Computed values

Crystal & Space group & System & Theory & Remark & Hf 4f core-electron binding energy shift (ΔCEBE) relative to the pristine lattice [eV] \\
\hline
monoclinic HfO2 & P21/c & Se on O's site, charge +2, on the O site with 3 Hf at 2.04 to 2.14 Å, atom: Hf with 6 O at 2.03 to 2.22 Å and 1 Se at 2.63 Å, 2.3 Å from the defect & HSE06 ΔSCF on r2SCAN geometries & such values missed their lab check, which had only other elements; the frozen core may make Hf's shifts 10 to 20% too large & 0.40 \\